Sc4GaN5 (space group R-3m) by SevenNet-l3i5+D3(BJ) (machine-learned potential) -> incompressibility 208 GPa
Sr₂MnFeO₆ (space group P4/mmm, tetragonal) by PET-OMat-S (machine-learned potential) -> incompressibility 124 GPa
YBa₂NbO₆ (space group P4/mmm, tetragonal) by SevenNet-l3i5 (machine-learned potential) -> incompressibility 128 GPa
CoNi₃B₂ (space group C2, monoclinic) by MACE-MPA-0 (machine-learned potential) -> incompressibility 246 GPa
ordered InGa₀.₅Al₀.₅Se₃ (space group P-6m2, hexagonal) by GGA-PBEsol -> incompressibility 65 GPa
ErVC₂ (space group R-3m, rhombohedral) by SevenNet-0 (machine-learned potential) -> incompressibility 194 GPa
diamond-cubic Ge (space group Fd-3m) by GGA-PBE -> incompressibility 54 GPa [lab value: bulk modulus 75 GPa (diamond, 300 K)]
PbGe (space group F-43m, cubic) by PET-OMat-S (machine-learned potential) -> incompressibility 32 GPa
PtWTe₄ (space group P2/m, monoclinic) by rev-vdW-DF2 -> incompressibility 42 GPa
Fe₄C (space group Pm-3m, cubic), on the lattice of Fe4N by PET-OMat-S (machine-learned potential) -> incompressibility 178 GPa
V₆AlAs (space group Pm-3, cubic) by SevenNet-l3i5 (machine-learned potential) -> incompressibility 164 GPa
zinc blende ZnS (space group F-43m, cubic) by MACE-MPA-0 (machine-learned potential) -> incompressibility 71 GPa [lab value: bulk modulus 77.1 GPa (sphalerite, 298 K, adiabatic, from single-crystal constants)]